Formula; Space group; Case; Functional; Remark; Formation energy E_f [eV]
Sc4CuC2Sb; P-6m2; neutral Sb-on-Cu antisite, 32-atom cell, from the pure elements; DFT (LDA); doubtful: it includes the strain energy of another functional's geometry; -2.6
rhombohedral CsLaSTe; R3m; neutral Cs vacancy, 28-atom supercell, elemental reference states; N12; -; 2.3
tetragonal Y3Al2; P4/mbm; neutral Al vacancy, Y-rich environment, 30 atoms per supercell; BEEF-vdW; doubtful: it includes the strain energy of another functional's geometry; 0.9
cubic YNi4In; F-43m; neutral Ni vacancy, 24-atom supercell, elemental reference states; DFT-HSE06; doubtful: it includes the strain energy of another functional's geometry; 1.3
tetragonal Hf2ZrGeO8; I-42m; neutral Hf self-interstitial, 24-atom supercell, elemental reference states; DFT-PBEsol; -; 3.2
Ag3Al5; P2/m; neutral Al interstitial, 32-atom cell, Ag-rich; MS-PBEl; doubtful: it includes the strain energy of another functional's geometry; 2.8
trigonal La2Y3LuO9; P3m1; neutral Y vacancy (site 3 of 3), 45-atom supercell, elemental reference states; SevenNet-l3i5+D3(BJ) (machine-learned potential); -; 12.4
tetragonal Y2Sc2CSb2; I4/mmm; neutral Y vacancy, 35-atom supercell, elemental reference states; DFT-HSE06; doubtful: it includes the strain energy of another functional's geometry; 1.8